Computed values

crystal, space group, case, functional, result
Sc4TiAs5, "I4/m, #87", "V(Sc) (q = 0), 40-atom cell", r2SCAN, density of states within about 0.4 eV of the Fermi level 0.224 states/eV per atom
Mg2LaAg, F-43m, "Sr substituting for La, 1 in 8", HSE06, density of states within about 0.4 eV of the Fermi level 0.543 states/eV per atom
CaRh6Ge3Sb, "P-6m2, #187", "B(i) (q = 0), 33-atom cell", r2SCAN, density of states within about 0.4 eV of the Fermi level 0.370 states/eV per atom
Ir4CuAl5, "P4/mmm, #123", -, r2SCAN, density of states within about 0.4 eV of the Fermi level 0.221 states/eV per atom
FeIr3, Pm-3m, -, BEEF-vdW, density of states within about 0.4 eV of the Fermi level 1.170 states/eV per atom; spin polarisation near the Fermi level 20.84 %; largest spin moment on one atom 2.829 μB
Ti6VSb2, P-62m, -, PBEsol, density of states within about 0.4 eV of the Fermi level 1.016 states/eV per atom
Sr2Au4Zn3Ga, "C222, #21", "Al(Zn) (4-fold site), 1 in 9", BEEF-vdW, density of states within about 0.4 eV of the Fermi level 0.432 states/eV per atom
Pd9CuBi2, "P4/mmm, #123", "In(Pd) (site 4 of 4), 1 in 18", PBEsol, density of states within about 0.4 eV of the Fermi level 0.433 states/eV per atom
LaRh6Ge4, "P-6m2, #187", "Si(Ge) (9-fold site), 25% Si", GAM, density of states within about 0.4 eV of the Fermi level 0.408 states/eV per atom
In4N3As, "Cm, #8", "Ge(In) (next to 4 N), 1 in 16", r2SCAN, density of states within about 0.4 eV of the Fermi level 0.082 states/eV per atom
Hf5CuSb3, "P63/mcm, #193", "Bi(Sb), 1 in 12", PBEsol, density of states within about 0.4 eV of the Fermi level 0.548 states/eV per atom
Mo2ReSnS8, "Cm, #8", -, HSE06, density of states within about 0.4 eV of the Fermi level 0.056 states/eV per atom
YScAuAg, "F-43m, #216", "Sc(Au) (q = 0), 32-atom cell", r²SCAN+D3(BJ)-ATM, density of states within about 0.4 eV of the Fermi level 0.839 states/eV per atom
Mg2ZrPt9, P4/mmm, "Ni substituting for Pt (site 1 of 4), 1 in 18", r2SCAN, density of states within about 0.4 eV of the Fermi level 0.692 states/eV per atom
PtZn2Al, "P63/mmc, #194", -, HSE06, density of states within about 0.4 eV of the Fermi level 0.193 states/eV per atom
Ni2In2Bi, "P3m1, #156", -, PBEsol, density of states within about 0.4 eV of the Fermi level 0.507 states/eV per atom